{"compound": "dissociation of adsorbed MoOCl4 into adsorbed MoOCl3 and Cl on Cl-precovered Mo(110) (8.0 Cl atoms per nm²)", "system": "surface cell area 1.12 nm²", "method": "r2SCAN+rVV10//rev-vdW-DF2", "remark": "the same calculation in rev-vdW-DF2 missed its lab check on clean surfaces' barriers; the layer rearranges into a higher form than its reference, and a lower one may exist; an adsorbed state may be short-lived; only an estimate, as no saddle converged", "activation barrier relative to the adsorbed reactant [eV]": 0.60}
{"compound": "loss of one F atom from adsorbed SiH2F to the surface, forming SiH2* and F*, on Si-terminated Mo5Si3(110)", "method": "RPBE//rev-vdW-DF2", "activation barrier relative to the adsorbed reactant [eV]": 1.28}
{"compound": "loss of one I atom from adsorbed TaI2 to the surface, forming TaI* and I*, on Si-terminated TaSi2(10-12)", "method": "r2SCAN+rVV10//rev-vdW-DF2", "remark": "the same calculation in rev-vdW-DF2 missed its lab check; the surface itself rearranges", "activation barrier relative to the adsorbed reactant [eV]": 0.20}
{"compound": "the reaction CH3CH(CH3)OH* → CH3CH(CH2)OH* + H* on Ni(111)", "method": "rev-vdW-DF2", "remark": "this method missed its lab check", "activation barrier relative to the adsorbed reactant [eV]": 0.81, "apparent activation energy relative to the gas-phase reactant [eV]": 0.09}
{"compound": "the reaction SiIOC(CH3)(CHC(CH3)(O))* → acac* + SiI* on Si-terminated IrSi(011) (axes b < a < c)", "system": "acac: acetylacetonate", "method": "rev-vdW-DF2", "remark": "this method missed its lab check; a much lower path may exist", "activation barrier relative to the adsorbed reactant [eV]": 1.28}
{"compound": "reaction RhCl3* → RhCl2* + Cl* on Si-terminated MnP-type RhSi(011) (axes b < a < c) precovered with 3.8 N(CH3)2 per nm²", "system": "surface cell area 1.58 nm²", "method": "optB88-vdW//rev-vdW-DF2", "remark": "the same calculation in rev-vdW-DF2 missed its lab check on clean surfaces' barriers; the layer rearranges into a higher form than its reference, and a lower one may exist; an adsorbed state may be short-lived; it may split as it lands", "activation barrier relative to the adsorbed reactant [eV]": 0.20}
{"compound": "the reaction BBB* → B2* + B* on Rh(211)", "method": "optB88-vdW//rev-vdW-DF2", "remark": "the same calculation in rev-vdW-DF2 missed its lab check; the surface itself rearranges; the saddle has no imaginary mode on a rigid slab", "activation barrier relative to the adsorbed reactant [eV]": 0.30}
{"compound": "hydrogen transfer from adsorbed CH3C to the Si-terminated (10-11) surface of hexagonal MoSi2 to form adsorbed CH2C", "method": "RPBE//rev-vdW-DF2", "activation barrier relative to the adsorbed reactant [eV]": 0.54}
{"compound": "SiF(CH3)3* → Si(CH3)3* + F* on W(110)", "method": "RPBE//rev-vdW-DF2", "remark": "the reactant is unbound in this method, so this means little", "activation barrier relative to the adsorbed reactant [eV]": 1.08}
{"compound": "CH3CH* → CH2CH* + H* on Pt(111)", "method": "RPBE//rev-vdW-DF2", "activation barrier relative to the adsorbed reactant [eV]": 0.74}
{"compound": "the reaction CH3NH* → CH3N* + H* on Si-terminated CoSi2(111)", "method": "rev-vdW-DF2", "remark": "this method missed its lab check", "activation barrier relative to the adsorbed reactant [eV]": 1.48}
{"compound": "reaction HCOOH* → HCO* + OH* on Ru(10-15) precovered with 0.6 cymene per nm²", "system": "1.69 nm² cell, cymene: p-cymene", "method": "rev-vdW-DF2", "remark": "this method missed its lab check on clean surfaces' barriers; an adsorbed state may be short-lived; the search may have missed a lower arrangement of the layer", "activation barrier relative to the adsorbed reactant [eV]": 0.53}
{"compound": "CH3C(CH)CH2(ads) → CH3CCH(ads) + CH2(ads) on Cu(111)", "method": "rev-vdW-DF2", "remark": "this method missed its lab check", "activation barrier relative to the adsorbed reactant [eV]": 1.51}
{"compound": "cyclo[CCHCH(O)CHCHCH]* + * → cyclo[CCCH(O)CHCHCH]* + H* over Ir(211)", "method": "r2SCAN+rVV10//rev-vdW-DF2", "remark": "the same calculation in rev-vdW-DF2 missed its lab check", "activation barrier relative to the adsorbed reactant [eV]": 0.34}
{"compound": "reaction TiCpCl3* → TiCl3* + (Cp)* on Si-terminated TiSi(210) (axes b < c < a)", "method": "rev-vdW-DF2", "remark": "this method missed its lab check; DFT didn't follow the whole path", "activation barrier relative to the adsorbed reactant [eV]": 0.77, "apparent activation energy relative to the gas-phase reactant [eV]": -1.31}
{"compound": "elementary step CH3CH(CH2)CH3* → CH3CH(CH)CH3* + H* on the Al-terminated (110) surface of γ-TiAl", "method": "r2SCAN+rVV10//rev-vdW-DF2", "remark": "the same calculation in rev-vdW-DF2 missed its lab check; the slab's lower magnetic state isn't used", "activation barrier relative to the adsorbed reactant [eV]": 0.72}